{"formula": "HfPN3", "sg": "Amm2, no. 38", "xc": "r²SCAN", "enthalpy of formation [eV per atom]": -1.12}
{"formula": "molybdenum mononitride (MoN)", "sg": "P63/mmc, no. 194", "expt.": "MoN (phase not stated): formation enthalpy -70 kJ/mol, or -0.363 eV/atom", "xc": "r²SCAN", "enthalpy of formation [eV per atom]": -0.50}
{"formula": "Bi4AlCdSr2", "sg": "I-4m2, no. 119", "xc": "LAK", "remark": "doubtful: it includes the strain energy of another functional's geometry", "enthalpy of formation [eV per atom]": -0.34}
{"formula": "SnCdZn4O6", "sg": "Cm", "xc": "LDA", "remark": "doubtful: it includes the strain energy of another functional's geometry", "enthalpy of formation [eV per atom]": -1.38}
{"formula": "Ru3Co6Cu5", "sg": "P3m1", "xc": "SevenNet-0 (machine-learned potential)", "enthalpy of formation [eV per atom]": 0.14}
{"formula": "CdS", "sg": "P3121", "expt.": "CdS (P63mc): formation enthalpy -144 kJ/mol, or -0.746 eV/atom (298 K)", "xc": "LDA", "remark": "doubtful", "enthalpy of formation [eV per atom]": -0.66}
{"formula": "IrSrCa2O6", "sg": "Fm-3m, no. 225", "xc": "PBEsol", "enthalpy of formation [eV per atom]": -1.88}
{"formula": "ordered Sc0.6In0.2Al0.2N", "sg": "C2/m, no. 12", "xc": "PET-OMat-S (machine-learned potential)", "enthalpy of formation [eV per atom]": -1.31}